Calculated properties

reaction Ru(EtCp)(dmpd)* → Ru(CH3C(CH)CHC(CH2)CH3)(EtCp)* + H* on Ru(10-15) precovered with 5.9 CO per nm², 1.69 nm² cell, dmpd: 2,4-dimethylpentadienyl by r²SCAN+rVV10//rev-vdW-DF2 (remark: the same calculation in rev-vdW-DF2 missed its lab check on clean surfaces' barriers; the barrier may be too high, as the path starts above the reactants' lowest state; any barrier to entering the layer is left out) => ETS relative to the gas-phase reactant -3.89 eV